Calculated properties

r²SCAN predicts that TiGe2 (space group P6222) has a density of 6.77 g/cm³, an energy above competing phases of 62 meV/atom, a cohesive energy of 4.53 eV/atom and a states at Fermi level of 0.42 per eV per atom. As measured, TiGe2 (TiSi2 type, Fddd) has a density of 6.69 g/cm³ (X-ray).